With r²SCAN+rVV10//rev-vdW-DF2, we obtain for CH$_3$NH$_2$* → CH$_2$NH$_2$* + H* on Cu(111) (remark: the same calculation in rev-vdW-DF2 missed its lab check) an activation energy (E$_a$) relative to the adsorbed reactant state of 1.58 eV and an energy of the activated complex relative to the reactant in the gas phase of 0.57 eV.

Calculations on Zr(NH$_2$)$_3$⁺ formation from gas-phase ZrCl(NH$_2$)$_3$ (e⁻ + ZrCl(NH$_2$)$_3$ → Zr(NH$_2$)$_3$⁺ + Cl + 2e⁻) with ωB97M-V//ωB97X-D3(BJ) (remark: not checked against measurements) yield an E$_{th}$ (thermochemical, 0 K) of 10.98 eV.

Calculations on the reaction O-H* + MoO2Cl2 → O-MoO2Cl* + HCl at a full inhibitor layer of (dimethylamino)trimethylsilane (bound by SiMe3(NMe2) + H* → SiC3H9* + C2H7N; 2.0 per nm²), less one molecule per cell, on β-Si$_3$N$_4$(0001) surface with OH and NH densities of 6.0 and 6.0 nm⁻², respectively (surface cell area 1.50 nm², p = 10 Pa) with transition-state theory on rev-vdW-DF2//r²SCAN+rVV10 (remark: not checked against measurements; the slab has a lower form; with estimated vibrations) yield an Arrhenius activation energy E$_a$ with the adsorbed state as initial state, T = 400 °C of 0.68 eV, a log10 k$_{fwd}$ (k$_{fwd}$ in s⁻¹, adsorbed reactant) at 400 °C of 8.1, a log10 of the reverse rate constant in s⁻¹ at 400 °C of 10.5 and a log10 of the reaction probability at 400 °C of -4.9.

Calculations on the reaction BuCHCH2 → C6H11* + H* (by C-H scission; BuCHCH2 = 1-hexene) on W (110), bare (in-plane cell area 1.13 nm²) with RPBE//r²SCAN+rVV10 (remark: r2SCAN+rVV10 missed its lab check on barriers) yield a transition-state energy relative to the adsorbed state of 0.41 eV and a transition-state level, with the zero of energy at the separated reactants of -0.23 eV.